First-principles data

intermetallic CaPd2Cd [Fm-3m] was studied in AM05, where its electronic DOS in a window of about ±0.2 eV centered on the Fermi energy equals 0.444 states/eV per atom and its average vF equals 6.926 10⁵ m/s.
Within PBEsol, Ni3PdGe4 (nickel palladium germanide) [Pm] (+1.5% shear, axes [001] and [010]) is found to have an electronic DOS in a window of about ±0.2 eV centered on the Fermi energy of 0.321 states/eV per atom, a strain energy of 0.712 meV/atom and a τ of 1.096 GPa.
β-Nb2N [P-31m] (-1.2% biaxial strain in the (0001) plane) was studied in WC (remark: doubtful: the k-mesh, or the interpolation on it, may be too coarse), where its electronic DOS in a window of about ±0.2 eV centered on the Fermi energy equals 0.370 states/eV per atom.
intermetallic FePtNi [P3m1] (+3% biaxial strain parallel to (0001)) was studied in LDA, where its electronic DOS in a window of about ±0.2 eV centered on the Fermi energy equals 0.960 states/eV per atom, its average vF equals 3.571 10⁵ m/s, its spin polarization near the Fermi level equals -59.46 %, its largest local spin magnetic moment μ_spin equals 2.814 Bohr magnetons, its strain energy equals 31.25 meV/atom and its mean in-plane normal stress in the tension-positive convention equals 12.60 GPa.
Ga2Se2Te [R3m] was studied in PBE+D3(BJ), where its electronic DOS in a window of about ±0.2 eV centered on the Fermi energy equals 0.290 states/eV per atom.
intermetallic RuIr [P-6m2] (-3% biaxial strain parallel to (0001)) was studied in r2SCAN+rVV10, where its electronic DOS in a window of about ±0.2 eV centered on the Fermi energy equals 0.864 states/eV per atom, its average vF equals 6.103 10⁵ m/s, its strain energy equals 68.05 meV/atom and its mean in-plane normal stress in the tension-positive convention equals -28.05 GPa.
intermetallic MoPt9 [P-6m2] (at the lattice parameters of MoRu9) was studied in rev-vdW-DF2, where its electronic DOS in a window of about ±0.2 eV centered on the Fermi energy equals 1.392 states/eV per atom.
Within r2SCAN+rVV10, rock-salt LaTe [Fm-3m] (-0.75% biaxial strain in the (110) plane) is found to have an electronic DOS in a window of about ±0.2 eV centered on the Fermi energy of 0.672 states/eV per atom and an average vF of 6.665 10⁵ m/s.